Computed values

Q: What does r²SCAN+rVV10 give for N,N'-dimethylacetamidine adsorbed on bare Cu(111) (coverage 1.14 per nm², intact) (remark: this method missed its lab check)?
A: The adsorption energy (negative if bound) is -1.23 eV.

Task: estimate the r²SCAN ΔSCF on r²SCAN+rVV10 geometries result for a surface Al atom (bonded to 3 O, and to S of the adsorbate; 0.3 Å above the adsorbate-free surface's top heavy atom) beside intact adsorbed H2S on clean α-Al₂O₃(0001) (coverage = 0.73/nm2) (remark: its lab check passed, but had no case like this; at best metastable, as a reacted form is lower).
Answer: core-level Al 2p3/2 binding-energy shift (relative to the substrate's own line) -0.10 eV, initial-state part of the Al 2p3/2 shift (relative to the substrate's own line) -0.37 eV and final-state (screening) part of the Al 2p3/2 shift (relative to the substrate's own line) 0.27 eV

Task: estimate the PBEsol result for Au ad-cluster of 6 atoms on Ir(111) (unreacted adsorbed state) (remark: the same calculation in r2SCAN+rVV10 missed its lab check; a larger cell may hold a lower, longer shape).
Answer: energy of the heaped or upright form less the flat-lying form 0.33 eV

Q: What does HSE06 on r²SCAN+rVV10 geometries give for zinc blende GaN with Ca on 12.5% of the cation sites and Zr on 12.5% of the cation sites (stress-free, one quasi-random Ga36Ca6Zr6N48 cell) (remark: this method missed its lab check)?
A: The computed band gap (counting any defect levels) is 2.54 eV.

Task: estimate the HSE06 result for Sn-substitutional In in freestanding ML 1T-SnSe₂ (remark: such sites, shapes and spins missed their lab check).
Answer: net spin moment (charge 0) 1 μB, distance from the In atom to its nearest neighbour, Se (charge 0) 2.76 Å, Bader charge of the In atom (charge 0) 1.22 e, net spin moment (charge -1) 0.0 μB, distance from the In atom to its nearest neighbour, Se (charge -1) 2.76 Å and Bader charge of the In atom (charge -1) 1.26 e

Q: What does B2GP-PLYP-D3(BJ)//ωB97X-D3(BJ) give for gaseous SiH2F (name: fluorosilyl radical) (remark: not checked against measurements)?
A: The vertical ionization energy is 9.09 eV, the vertical electron affinity is 0.77 eV and the anion vertical detachment energy is 1.89 eV.

Q: What does r2SCAN give for an O atom (bonded to 2 In and 1 Zn at 2.00 to 2.12 Å) in amorphous In-Zn mixed oxide with a molar In-to-Zn ratio of 1:3 (non-defective cell, melt-quench realization 3) (remark: such values missed their lab check; a learned potential made the glass)?
A: The quadrupole coupling C_Q of ¹⁷O is 4.05 MHz and the field-gradient asymmetry η is 0.81.

Q: What does LDA give for Lu-substituted anatase TiO₂ with 2 Lu on the Ti sublattice and 1 vacancy on the O sublattice per 12 f.u. (minimum-energy configuration among those examined, symmetry P1, at zero applied stress, ideal anatase axes ordered a ≤ b) (remark: not checked against measurements)?
A: The lattice constant a is 3.753 Å, the lattice constant b is 3.813 Å, the lattice constant c is 9.850 Å, the volume per formula unit is 35.24 Å³ and the largest deviation of a cell angle from 90° is 0.3 degrees.

Q: What does RPBE//r²SCAN+rVV10 give for the reaction O-H* + O-Hf(NEtMe)3* → (O)2Hf(NEtMe)2* + HNEtMe (later ligand exchange; following O-H* + Hf(NEtMe)4 → O-Hf(NEtMe)3* + HNEtMe; the grafted Hf is bonded to two O and one OH of the surface) on amorphous HfO₂ with 6.7×10¹⁴ OH/cm² (in-plane supercell area 1.19 nm²) (remark: not checked against measurements; one patch of a glass that a learned potential made)?
A: The reaction energy (to the separated products, at the best site found) is -1.07 eV and the reaction energy (to the adsorbed products, before desorption) is -0.46 eV.

Q: What does ωB97M-V//ωB97X-D3(BJ) give for the gas-phase dissociative ionization e⁻ + NiCl2(NCMe) → NiCl(NCMe)⁺ + Cl + 2 e⁻ (NCMe: acetonitrile) (remark: not checked against measurements)?
A: The thermochemical threshold energy at 0 K is 10.67 eV.

Task: estimate the a mean-field microkinetic model on RPBE//rev-vdW-DF2 (worse than guessing on published processes) result for thermal ALD of CoSi2 on Si-terminated CoSi2(111) from Co(tmeda)Cl2, then SiCl4, then H2 (doses: 10 Pa for 2 s then 100 Pa for 10 s then 100 Pa for 10 s, with 5 s purges, tmeda: tetramethylethylenediamine) (remark: this model missed its lab check; growth from the precursor alone may be false; the precursor already loosens a ligand as it lands; the model has no sink for the precursor's carbon, so any that stays limits growth; some by-products' volatility is assumed; saturation is unsure, as dense layers rebuild the surface; no growth of CoSi2; that may be false, as this functional puts deposition too far uphill).
Answer: net Co growth per cycle (400 °C) 0.00 atoms/nm² and net Si growth per cycle (400 °C) 0.00 atoms/nm²

Task: estimate the HSE06 result for wurtzite-structure ZnO (stress-free, single domain) (remark: may be wrong, to judge by measurements).
Answer: piezoelectric constant d33 9.9 pm/V, piezoelectric constant d31 -4.8 pm/V, piezoelectric constant d15 -10.2 pm/V and piezoelectric constant d33,f of a clamped film (along c) 5.30 pm/V

Q: What does HSE06//r²SCAN+rVV10 give for initially bare anatase TiO2(101), after adsorbing 5.2 HBr per nm² (1.16 nm² cell)?
A: The highest occupied level of the slab's upper half (relative to vacuum) is -7.74 eV and the lowest unoccupied level of the slab's upper half (relative to vacuum) is -5.46 eV.

Q: What does LAK on r²SCAN geometries give for an O atom (bonded to 1 In, 1 Ga and 1 Zn at 1.87 to 2.13 Å) in amorphous In-Ga-Zn oxide (In:Ga:Zn = 2:1:1) (defect-free, quenched sample 1) (remark: such values missed their lab check; a learned potential made the glass)?
A: The quadrupole coupling C_Q of ¹⁷O is 4.62 MHz.

Task: estimate the r2SCAN result for an O atom (bonded to 2 In and 1 Ga; 3.10 Å from the defect) at interstitial H (charge -1; as a hydroxyl; nearest metals Ga at 2.4 Å, In at 2.5 Å, Zn at 2.7 Å, In at 2.9 Å and In at 3.0 Å) in InGaZnO₄ in a low-density amorphous state at 4.75 g/cm³ (remark: not checked against measurements; a learned potential made the glass; metals trap two of the electrons, and in HSE06 such forms are almost never as stable as charge +1; without the cell's charged background, about 0.2 eV higher per unit of positive charge; with the core hole its sign may differ).
Answer: initial-state O 1s binding-energy shift (relative to its element's mean in the defect-free film) -0.48 eV and initial-state O 1s binding-energy shift (relative to the same atom without the defect) 0.00 eV

Q: What does HSE06 on r²SCAN geometries give for an H atom (of a hydroxyl; nearest O at 0.972 and 2.32 Å; its O has Zn at 2.01 Å (which has 4 O), Zn at 2.12 Å (4 O), In at 2.34 Å (5 O)) at interstitial H (charge -1; as a hydroxyl; nearest metals Zn at 2.4 Å, Zn at 2.6 Å, In at 2.7 Å, In at 2.7 Å and Zn at 2.8 Å) in amorphous In-Ga-Zn-O (In:Ga:Zn = 2:1:3) (remark: such values missed their lab check, which had only other elements; a learned potential made the glass; it may ionize in a larger cell; metals trap two of the electrons, and in HSE06 such forms are almost never as stable as charge +1; includes a lasting rearrangement of the glass)?
A: The quadrupole coupling C_Q of ²H is 0.285 MHz and the field-gradient asymmetry η is 0.04.

Task: estimate the r²SCAN+rVV10 result for O-deficient orthorhombic Pca2_1 HfO₂ with uncompensated vacancies on 3.12% of the O sites ((001) film at 0% biaxial strain, Hf32O62 cell, uniform polarization reversal through the tetragonal structure) (remark: not checked against measurements).
Answer: switching barrier 82.9 meV per formula unit, energy of the reversed state relative to the start, with the dopants left in place 0.0 meV per formula unit and spontaneous polarization (half the charge switched along c) 55.2 μC/cm²

Task: estimate the DD-RSH-CAM result for interstitial Ti in 3C-SiC [F-43m].
Answer: distance from the Ti atom to its nearest neighbour, C (charge +4) 1.90 Å, distance from the Ti atom to its nearest neighbour, C (charge +3) 1.92 Å, distance from the Ti atom to its nearest neighbour, C (charge +2) 1.91 Å, distance from the Ti atom to its nearest neighbour, C (charge +1) 1.89 Å and distance from the Ti atom to its nearest neighbour, C (charge 0) 1.89 Å

Q: What does PBEsol on r²SCAN+rVV10 geometries give for a shorted capacitor of tetragonal (P4mm) PbTiO3 (001) between Pd(001) electrodes (16 cation planes thick, ending in TiO2 below and PbO above, fcc Pd strained to fit the film, abrupt single-domain model, polarized away from the top interface) (remark: the same calculation in HSE06 missed its lab check; carriers spilled into the film in r2SCAN+rVV10, so barriers and fields reflect a pinned band edge, not the interface)?
A: The electron barrier (interface that the polarization points away from) is 1.22 eV, the electron barrier (interface that the polarization points toward) is -0.11 eV, the hole barrier (interface that the polarization points away from) is 0.37 eV and the hole barrier (interface that the polarization points toward) is 1.70 eV.

Task: estimate the rev-vdW-DF2 result for the band of the Ge-Si stretch of SiH2 bonded to C and Ge (one mode per cell) at the reacting site after the step SiH3CH3(g) → SiH2CH3* + H* (at the two atoms of one dimer (bare Ge and bare Ge)) on otherwise H-covered Si(001)-2×1 (2.4 nm² cell) (remark: the product may have lower forms).
Answer: mean length of the stretching bonds 2.400 Å

Task: estimate the r²SCAN+rVV10 result for SiH₂I₂ adsorption on hydroxylated hexagonal La₂O₃(0001), OH coverage 10.0 nm⁻² (non-dissociative adsorption, θ = 0.83 nm⁻²) (remark: partly dissociated, with a bond stretched by over 18%; distant slab atoms move, so it may depend on the cell's size; one of several forms of this termination; the surface is metastable, as it has a lower form; at best metastable, as a reacted form is lower in r2SCAN+rVV10; a bond of the surface opens).
Answer: shortest bond from adsorbate Si to surface O 1.70 Å, shortest hydrogen bond (O-H···I, from the surface's H to the acceptor) 2.64 Å, largest change in I-Si bond length on adsorption 0.493 Å and largest change in Si-H bond length on adsorption 0.024 Å

Task: estimate the r²SCAN+rVV10 result for a surface W atom (bonded to 10 W, and to Si of the adsorbate; level with the adsorbate-free surface's top heavy atom) beside reacted Si(OEt)4 (split into C6H15O3Si (on W) and C2H5O (on W)) on bare W(110) (coverage 0.88 per nm²) (remark: other products may be lower).
Answer: shortest bond length W-W 2.69 Å, longest bond length W-W 3.22 Å and bond length W-Si (to the adsorbate) 2.50 Å

Q: What does HSE06 on r²SCAN geometries give for GeTe [R3m] (polar rhombohedral structure, in tension along [10-10], other stresses relaxed) (remark: on a coarse k-mesh that may miss the band edges)?
A: The band gap (at r2SCAN's highest stress) is 0.95 eV.

Task: estimate the PBE0-D3(BJ)//ωB97X-D3(BJ) result for the gas-phase protolysis IrCp(CO)2 + HI → IrI(CO)2 + CpH (remark: the same calculation in ωB97M-V missed its lab check on activation energies).
Answer: activation enthalpy at 298 K (from separated reactants, singlet path) 93.5 kJ/mol

Task: estimate the rev-vdW-DF2//r²SCAN+rVV10 result for the reaction [C5H7O2]* + Ru(EtCp)2 → EtCp* + [C5H7O2]Ru(EtCp)* (Ru(EtCp)2 = bis(ethylcyclopentadienyl)ruthenium) at a full inhibitor layer of acetylacetone (enol) (bound by Hacac → C5H7O2* + ½ H2; 3.4 per nm²) on pristine (100) surface of TiN (in-plane cell area 1.78 nm²) (remark: not checked against measurements; a structure isn't fully relaxed; a surface atom is drawn up, over an unknown barrier; from a constrained structure, not a true saddle; its electronic state is in doubt).
Answer: transition-state energy (relative to the separated reactants) 7.56 eV and activation barrier (from the adsorbed state) 8.09 eV

Q: What does r²SCAN + SOC give for Hf₅Ir₃ [P6₃/mcm] (cell and coordinates from the r²SCAN meta-GGA)?
A: The product ρλ of resistivity and mean free path (constant mean free path, along a) is 38.8 ×10⁻¹⁶ Ω m², the product ρλ of resistivity and mean free path (constant mean free path, along c) is 15.0 ×10⁻¹⁶ Ω m² and the product ρλ of resistivity and mean free path (constant mean free path, from the conductivity's mean over directions) is 25.3 ×10⁻¹⁶ Ω m².

Q: What does rev-vdW-DF2//r²SCAN+rVV10 give for the reaction OH* + aniline → NHPh* + H2O on Cu2O(100) with 5.6 bridging OH per nm² (a model of copper's native oxide) (1.43 nm² cell) (remark: r2SCAN+rVV10 missed its lab check on barriers)?
A: The activation barrier (from the adsorbed state) is 0.66 eV and the transition-state energy (relative to the separated reactants) is -0.10 eV.

Q: What does harmonic transition-state theory on rev-vdW-DF2 give for ligand dissociation AlH(N(CH₃)₂)* → AlH* + N(CH₃)₂* on the Al/Co-terminated (110) facet of CoAl (remark: this method missed its lab check on barriers)?
A: The log10 of the forward rate constant in s⁻¹ (200 °C) is -1.8, the log10 of the forward rate constant in s⁻¹ (300 °C) is 0.5, the log10 of the forward rate constant in s⁻¹ (400 °C) is 2.1 and the log10 of the backward rate constant in s⁻¹ (300 °C, per site at unit coverages) is 8.3.

Task: estimate the harmonic transition-state theory on rev-vdW-DF2 result for the reaction CH3C(O)O* → CH2C(O)O* + H* on Rh(211) (remark: this method missed its lab check on barriers).
Answer: log10 of the forward rate constant in s⁻¹ (200 °C) 1.7, log10 of the forward rate constant in s⁻¹ (300 °C) 3.5, log10 of the forward rate constant in s⁻¹ (400 °C) 4.7 and log10 of the backward rate constant in s⁻¹ (300 °C, per site at unit coverages) 6.3

Q: What does scalar-relativistic r²SCAN give for a two-atom system of uncharged Cl and Ni in free space (Ni → Cl (at rest), vs. E_lab, classical scattering on the repulsive part of V(r), lowest state found) (remark: not checked against measurements)?
A: The nuclear stopping cross section (at 266 eV) is 362 eV Å², the nuclear stopping cross section (at 797 eV) is 661 eV Å², the nuclear stopping cross section (at 2656 eV) is 1180 eV Å² and the nuclear stopping cross section (at 7967 eV) is 1680 eV Å².

Task: estimate the DD-PBE0 on HSE06 geometries result for the As–vacancy pair in cubic diamond (C) (charge +1, spin 1, about D3d symmetry, nucleus: C with 3 C at 1.51 to 1.54 Å and 1 As at 2.02 Å, with the most spin, mean of 6 alike).
Answer: isotropic ¹³C hyperfine coupling a 27.0 MHz, axial ¹³C hyperfine coupling b (A∥ = a + 2b) 11.1 MHz and net spin on the atom (in its Voronoi cell) 0.189 electrons

Q: What does HISS give for a vacancy of Ga in wurtzite GaN [P63mc] (net spin 0 μB at charge +1 and 1 μB at charge 0, in a metastable form at charge 0) (remark: the spin is unsure; may be a broken-symmetry spin state; such barriers missed their lab check, and real ones can be far lower)?
A: The classical capture barrier from the configuration-coordinate curves (hole capture at charge 0) is 0.11 eV and the Marcus capture barrier (hole capture at charge 0) is 0.11 eV.